TiGeSb, (100) slab, approx. thickness 7 Å, Bi instead of the outermost Sb / rSCAN / E_vac − E_F: 4.20 eV
HfNbCN (space group P3m1, No. 156), (112̄0)-oriented surface, d_slab = 6.2 Å / DFT (PBEsol) / E_vac − E_F: 3.85 eV
L12 AuCu₃, (111)-oriented surface, d_slab = 8.7 Å / PBE+D3(BJ) / E_vac − E_F: 4.83 eV
MoReS₄ (space group Cm, No. 8), nanosheet, 2-layer-thick film / vdW-DF-cx / E_vac − E_F: 4.55 eV